First-principles data

When Al substituting for Si in SrSi2 (P4332) (1 in 16) is calculated with r²SCAN, the calculated gap between filled and empty levels is 0.000 eV.
We ran GGA-PBE on rhombohedral ordered Rb0.5K0.5H(11-20) surface (R-3m) (6.2 Å film) and found that its ionization potential is 3.27 eV.
When rock-salt VC (Fm-3m) is calculated with GGA-PBEsol, the formation energy is -0.53 eV per atom. In the lab, VC (Fm-3m) shows a formation enthalpy of -105.1 kJ/mol (B1, 298 K).
When a neutral indium vacancy in tetragonal ordered In0.5Al0.5Sb (I-42d) (32-atom cell) is calculated with PBE+D3(BJ), the calculated widest gap near the Fermi level is 0.572 eV and the calculated gap between filled and empty levels is 0.000 eV.